{"compound": "Pt3Pd", "space_group": "P63/mmc", "system": "(0001) surface, 4.6 Å film", "method": "v2-sregTM", "DOS within ~0.2 eV of EF [states/eV per atom]": 1.878}
{"compound": "PdCu2Sn2", "space_group": "P-6m2, no. 187", "system": "(11-20) facet, 6.6 Å film", "method": "r2SCAN+SOC", "DOS within ~0.2 eV of EF [states/eV per atom]": 0.435}
{"compound": "MoPt2Ag", "space_group": "P4/mmm, no. 123", "method": "HISS+SOC", "DOS within ~0.2 eV of EF [states/eV per atom]": 0.384, "average Fermi velocity [10⁵ m/s]": 6.834}
{"compound": "TaSn2", "space_group": "P6222, no. 180", "system": "(0001) facet, 12.3 Å film", "method": "PBEsol", "DOS within ~0.2 eV of EF [states/eV per atom]": 0.907}
{"compound": "Ir3Rh", "space_group": "Pm-3m, no. 221", "system": "(111) facet, 8.8 Å film", "method": "LDA", "remark": "doubtful", "DOS within ~0.2 eV of EF [states/eV per atom]": 1.162}
{"compound": "HfZrCuSi4", "space_group": "Cmcm, no. 63", "system": "(001) facet, 5.5 Å film", "method": "HSE06", "DOS within ~0.2 eV of EF [states/eV per atom]": 0.413}
{"compound": "SrIrNiSb2", "space_group": "P4/nmm, no. 129", "system": "(100) facet, 6.8 Å film", "method": "PBEsol", "DOS within ~0.2 eV of EF [states/eV per atom]": 0.770}
{"compound": "Sc2Ni2Zn", "system": "(010)-cut slab, about 8 Å thick (on the ordered crystal's own axes), with Pt for the outermost Ni", "method": "r2SCAN", "DOS within ~0.2 eV of EF [states/eV per atom]": 0.750, "spin polarisation near the Fermi level [%]": 13.40, "highest spin magnetic moment among all atomic sites [Bohr magnetons]": 0.208}
{"compound": "Pd7Cu4In", "space_group": "P-1, no. 2", "system": "(001) facet, 6.6 Å film", "method": "optPBE-vdW", "remark": "doubtful", "DOS within ~0.2 eV of EF [states/eV per atom]": 0.706}
{"compound": "Sc6Sn2N", "space_group": "Fm-3m, no. 225", "system": "(111) facet, 15.4 Å film", "method": "LDA", "DOS within ~0.2 eV of EF [states/eV per atom]": 1.230}
{"compound": "Ni3N", "space_group": "P6322", "system": "(11-20) surface, 9.1 Å film", "method": "HSE06", "DOS within ~0.2 eV of EF [states/eV per atom]": 0.362}
{"compound": "NbWS3Se", "space_group": "Pm, no. 6", "system": "2D sheet, 2 layers", "method": "rVV10", "DOS within ~0.2 eV of EF [states/eV per atom]": 0.477}
{"compound": "Ru4PdSi5", "space_group": "P4/mmm", "method": "PBEsol", "DOS within ~0.2 eV of EF [states/eV per atom]": 0.207, "shear modulus (VRH average) [GPa]": 99.05, "VRH-averaged elastic modulus E [GPa]": 262.6, "C11 [GPa]": 459.5, "C12 [GPa]": 142.2, "C13 [GPa]": 175.3}
{"compound": "Ag3Cu", "system": "(110) film, about 8 Å thick ({100} on the underlying cubic axes), with Zn for the outermost Ag", "method": "PBEsol", "remark": "doubtful", "DOS within ~0.2 eV of EF [states/eV per atom]": 0.268}
{"compound": "ZrIrP", "space_group": "P-62m, no. 189", "system": "(10-10) facet, 16.6 Å film", "method": "HSE06", "DOS within ~0.2 eV of EF [states/eV per atom]": 0.291}
{"compound": "NbTi5C6", "space_group": "C2/m", "system": "(010) surface, 4.6 Å film", "method": "r2SCAN+SOC", "DOS within ~0.2 eV of EF [states/eV per atom]": 0.518}